Q: What does DFT-PBEsol give for Fe (space group Im-3m) (in shear on (112) along [-1-11], other stresses relaxed)?
A: The magnetic moment (per 1-atom cell, at 0% shear strain) is 2.1 μB, the magnetic moment (per 1-atom cell, at 1.4% shear strain) is 2.1 μB, the magnetic moment (per 1-atom cell, at 3.5% shear strain) is 2.1 μB, the magnetic moment (per 1-atom cell, at 7% shear strain) is 2.11 μB, the magnetic moment (per 1-atom cell, at 10.5% shear strain) is 2.13 μB and the magnetic moment (per 1-atom cell, at 14% shear strain) is 2.16 μB.

Q: What does DFT-PBEsol give for cobalt metal (space group P63/mmc) (compression ∥ [10-10], all other σij = 0)?
A: The magnetic moment (per 2-atom cell, at 0% compressive strain) is 3.14 μB, the magnetic moment (per 2-atom cell, at 0.8% compressive strain) is 3.14 μB, the magnetic moment (per 2-atom cell, at 2% compressive strain) is 3.14 μB, the magnetic moment (per 2-atom cell, at 4% compressive strain) is 3.14 μB, the magnetic moment (per 2-atom cell, at 6% compressive strain) is 3.16 μB and the magnetic moment (per 2-atom cell, at 8% compressive strain) is 3.19 μB.